Simulation summary

HSE06 on r2SCAN geometries gives an O atom (bonded to 1 In, 1 Ga and 2 Zn; 3.86 Å from the defect) at interstitial H (charge +1; as a hydroxyl; nearest metals Zn at 2.2 Å, In at 2.6 Å, Ga at 2.7 Å, In at 2.8 Å and Ga at 2.9 Å) in glassy InGaZnO4 (remark: such values missed their lab check; a learned potential made the glass) a ¹⁷O quadrupolar coupling constant C_Q of -2.23 MHz.
HSE06 ΔSCF on r2SCAN+rVV10 geometries predicts that an F atom (bonded to C of the surface) of reacted ClF3 (split into ClF (with no bond to the surface), CH3F (with CH3 from the slab, with no bond to the surface) and F (on Si)) on α-cristobalite SiO2(101) with 4.9 Si-CH3 per nm² (coverage 0.61 per nm²) (remark: not checked against measurements; other products may be lower) has a chemical shift ΔEb of the F 1s photoelectron line against its mean position for the different Cl-bonded F atoms in ClF3 vapour of -1.71 eV.